[HfCl₄(OH)₂]²⁻(aq), geometry: octahedral, multiplicity: 1 | B3LYP-D4/C-PCM with no outer waters | shortest hafnium–chlorine bond length 2.549 Å | longest Hf–Cl bond length 2.581 Å | Hf–OH bond length 2.013 Å